Task: estimate the r2SCAN+rVV10 result for the reaction Si2H6(g) + H* → SiH3* + SiH4(g) (exchange with a surface group; the molecule's Si atom gives one of its own H atoms to the leaving group, and takes the surface's) at a surface Si atom on H-covered Si(001)-2×1, strained by −3.0% in its plane (2.22 nm² cell).
Answer: product-state bond length of the newly formed Si–Si bond 2.35 Å and Si-H bond length of the newly formed bond in the product 1.49 Å